Compound	Space group	Functional	ΔHf [eV/atom]
CaAl2SnO6	P-3m1, no. 164	MACE-MPA-0+D3(BJ) (machine-learned potential)	-2.7